crystal  symmetry  system  method  remark  A_iso(⁶⁹Ga) [MHz]  ⁶⁹Ga anisotropic hyperfine parameter b (A∥ = a + 2b) [MHz]
wurtzite GaN  P63mc, #186  Mn_Ga defect, charge +1, spin 3/2, about Cs symmetry, nucleus: Ga with 4 N at 1.93 to 1.95 Å, 3.23 Å from the atom with the most spin, mean of 2 alike  r2SCAN on HSE06 geometries  the isotropic part lacks core polarization; in a test radical the isotropic part was over 25% off the all-electron value  23.7  1.81